Compound, Space group, Case, Method, Result
Pt5Al, P4/mmm, -, r²SCAN, density of states within about 0.2 eV of the Fermi level 1.060 states/eV per atom
NiCo2Ir(11-20), P-6m2, 3.9 Å film, r2SCAN+rVV10, density of states within about 0.2 eV of the Fermi level 0.773 states/eV per atom; spin polarisation near the Fermi level -56.30 %; largest spin moment on one atom 2.223 μB